First-principles data

Calculations on monoclinic ordered In$_{0.5}$Al$_{0.5}$Se (#8) with DFT-r2SCAN yield an energy of formation of -0.8 eV/atom.
With DFT-HSE06, we obtain for HfNCl (R-3m) an energy of formation of -2.0 eV/atom.
With rev-vdW-DF2, we obtain for La2CuAl (Pmm2) (remark: doubtful: it includes the strain energy of another functional's geometry) an energy of formation of -0.2 eV/atom.
With LAK, we obtain for orthorhombic Sr$_{2}$MgSe$_{3}$ (#71) an energy of formation of -1.9 eV/atom.
Calculations on Ta3NbCo4Si4 (P-43m) with DFT-HSE06 yield an energy of formation of -0.5 eV/atom.
With PET-MAD-S 1.6 (machine-learned potential), we obtain for tetragonal Sr$_{2}$PdH$_{4}$ (#139) an energy of formation of -0.6 eV/atom.
With rMS-RPBEl, we obtain for trigonal HfTaSi$_{2}$C$_{4}$ (#156) an energy of formation of 0.0 eV/atom.
Calculations on cubic ordered InP$_{0.75}$As$_{0.25}$ (#215) with DFT-r2SCAN yield an energy of formation of -0.4 eV/atom.
With DFT-r2SCAN, we obtain for rhombohedral Rb$_{2}$K$_{2}$CdSb$_{2}$ (#166) an energy of formation of -0.6 eV/atom.
With DFT-HSE06, we obtain for orthorhombic YAl$_{2}$B$_{2}$N$_{5}$ (#44) an energy of formation of -0.9 eV/atom.
Calculations on tetragonal ScFeGa$_{5}$ (#123) with TM yield an energy of formation of -0.4 eV/atom.
Calculations on tetragonal RhCu$_{7}$ (#123) with N12 yield an energy of formation of 0.0 eV/atom.
Calculations on tetragonal In$_{3}$PTe$_{2}$ (#139) with DFT-PBEsol yield an energy of formation of -0.2 eV/atom.
With DFT-PBEsol, we obtain for Pd5Al (P4/mmm) an energy of formation of -0.4 eV/atom.
Calculations on rhombohedral Ca$_{2}$Pd$_{3}$As (#166) with optB88-vdW (remark: doubtful: it includes the strain energy of another functional's geometry) yield an energy of formation of -0.8 eV/atom.
Calculations on KAgAlGaS4 (I-4) with DFT (LDA) yield an energy of formation of -0.9 eV/atom.